V₂SiSe₅ (P-1) | r2SCAN+rVV10 | formation energy per atom -0.8 eV per atom
GaHf₂O₄ (P1) | r2SCAN | volume per atom 13 A^3/atom
Na₂BaMgI₆ (P2₁) | HSE06 | computed electronic band gap 4.4 eV
BaYZrPdAu (Pmmn) | r2SCAN (remark: the magnetic order is undecided) | total magnetic moment per atom 0.0 μ_B/atom